First-principles data

When the gas-phase dissociation CoEt(CO)4⁻ (rearranged) → Co(CO)4⁻ + C2H5 is calculated with ωB97M-V//ωB97X-D3(BJ) (remark: not checked against measurements; far from the other functionals; the double hybrid and the other functionals disagree), the dissociation energy at 0 K is 0.20 eV.
When the gas-phase dissociation Mg(OiPr)2⁺ → Mg(OiPr) + OiPr⁺ (rearranged) is calculated with ωB97M-V//ωB97X-D3(BJ) (remark: not checked against measurements), the dissociation energy at 0 K is 0.84 eV.
We ran ωB97M-V//ωB97X-D3(BJ) on the reaction Cr(C<sub>6</sub>H<sub>6</sub>)(CO)<sub>3</sub>⁺(g) → Cr(CO)<sub>3</sub>(g) + C<sub>6</sub>H<sub>6</sub>⁺(g) (remark: not checked against measurements; the double hybrid and the other functionals disagree; far from the other functionals; a ground state's spin is unsure) and found that its dissociation energy at 0 K is 5.06 eV.
We ran ωB97M-V//ωB97X-D3(BJ) on the gas-phase dissociation P(NH2)(OtBu)2⁻ (in loosely held pieces) → P(NH2)(OtBu)⁻ + OtBu (remark: not checked against measurements; the ion is at best metastable) and found that its dissociation energy at 0 K is 3.13 eV.
When the gas-phase dissociation SiCpF2⁻ → SiCpF + F⁻ is calculated with ωB97M-V//ωB97X-D3(BJ) (remark: not checked against measurements), the dissociation energy at 0 K is 3.16 eV.
When the gas-phase dissociation ScCl2(NEt2)⁻ → ScCl(NEt2)⁻ (rearranged) + Cl is calculated with ωB97M-V//ωB97X-D3(BJ) (remark: not checked against measurements), the dissociation energy at 0 K is 5.58 eV.
When the gas-phase dissociation SbCl2(OtBu)⁺ → SbCl2 + OtBu⁺ (rearranged) is calculated with ωB97M-V//ωB97X-D3(BJ) (remark: not checked against measurements; the ion is at best metastable), the dissociation energy at 0 K is -0.45 eV.
We ran ωB97M-V//ωB97X-D3(BJ) on loss of Cl⁻ from gaseous BCl<sub>2</sub>(NC<sub>4</sub>H<sub>8</sub>)⁻ to give BCl(NC<sub>4</sub>H<sub>8</sub>) (ligand: pyrrolidino) (remark: not checked against measurements; the ion is at best metastable; a dipole-bound anion wouldn't show in this basis) and found that its dissociation energy at 0 K is 1.01 eV.
When the gas-phase dissociation MnCp(CO)2(NH3)⁻ (in loosely held pieces) → Mn(CO)2(NH3)⁻ + Cp is calculated with ωB97M-V//ωB97X-D3(BJ) (remark: not checked against measurements; the double hybrid and the other functionals disagree; a ground state's spin is unsure; spin-contaminated), the dissociation energy at 0 K is 4.07 eV.
When Cr(CO)<sub>4</sub>(NH<sub>3</sub>)⁻(g) → Cr(CO)<sub>3</sub>(NH<sub>3</sub>)⁻(g) + CO(g) is calculated with ωB97M-V//ωB97X-D3(BJ) (remark: not checked against measurements; the double hybrid and the other functionals disagree), the dissociation energy at 0 K is 1.86 eV.